Computed values

PtPd2Au (C2/m); EAM (force field); c44 37.70 GPa; νH 0.390; polycrystalline longitudinal sound velocity 4.025 km s⁻¹; polycrystalline transverse sound velocity 1.709 km s⁻¹; θD^el 231.9 K